First-principles data

In2O3 (bixbyite), (111) surface, no adsorbates, ligand transfer O* + SF4 → O-SF3* + F*, which hands F to a top In atom (originally bonded to 5 O), 1.78 nm² supercell | r2SCAN+rVV10 | fluorine-indium distance in the transition-state geometry, for the bond that forms: 3.34 Å | sulfur-oxygen distance in the transition-state geometry, for the bond that forms: 1.71 Å | interatomic S-F distance in the activated complex (bond cleaved by the reaction): 1.97 Å | lower bound on the barrier's imaginary frequency along the reaction coordinate at the transition state: 191 1/cm